4H-SiC, titanium–chlorine defect pair (Ti_Si–Cl_C), 4H polytype, charge 0, spin 1/2, on the quasi-cubic site of C and the quasi-cubic site of Si, about Cs symmetry, nucleus: Cl with 2 Si at 2.22 to 2.24 Å and 1 Ti at 2.41 Å, part of the defect, 2.41 Å from the atom with the most spin by r2SCAN on HSE06 geometries (remark: the ground state is unsure; the isotropic part lacks core polarization; in a test radical the isotropic part was over 25% off the all-electron value) -> Fermi contact term for ³⁵Cl -4.64 MHz, axial part b of the chlorine-35 hyperfine interaction (where A∥ = a + 2b) -0.39 MHz